First-principles data

PBEsol gives CoAgAl2(11-20) surface (space group P-3m1) (8.5 Å thick) a vacuum work function of 4.29 eV. HSE06 gives a Hf atom occupying a Ni lattice site in Ni2B (space group I4/mcm) (1 out of 16) (remark: doubtful: it includes the strain energy of another functional's geometry) a substitutional energy of -0.69 eV. r2SCAN predicts that Na2MgSnSe4 (space group I-4) has a calculated band gap Eg of 2.27 eV. SCAN+rVV10 predicts that HfZrAuAg(110) surface (space group P4mm) (9.8 Å thick) has a vacuum work function of 4.40 eV. PBEsol predicts that Sb substituting for Si in ZrNi2Si2 (space group I4/mmm) (1 in 10) has a substitutional energy of 1.76 eV. HSE12s predicts that Al2BP3(100) surface (space group Imm2) (3.6 Å thick) has a valence band maximum below the vacuum level of 6.33 eV. TASK predicts that a neutral Hf-on-Si antisite in Sn2HfSiO6 (space group R3) (40-atom cell) has a calculated largest energy gap near the Fermi level of 3.385 eV and a calculated HOMO-LUMO gap of 3.385 eV. HSE06 gives CsHgBrICl (space group P21/m) an E_f of -1.18 eV atom⁻¹. HSE06 predicts that Ti4NiGaN2(11-20) surface (space group P-6m2) (7.4 Å thick) has an average DOS within approximately ±0.2 eV of the Fermi level of 0.423 states/eV per atom. PET-MAD-S 1.6 (machine-learned potential) gives Fr4Zn2Cd2Sb3As (space group Imm2) an E_f of -0.44 eV atom⁻¹. MACE-MPA-0 (machine-learned potential) gives Sr5CaO6 (space group C2/m) a V/N of 17.0 Å³/atom. r2SCAN predicts that a neutral Au vacancy (site 2 of 5) in MgMnAu14 (space group P4/mmm) (relative to the pure elements, supercell of 32 atoms) has a defect formation enthalpy ΔHf of 0.39 eV.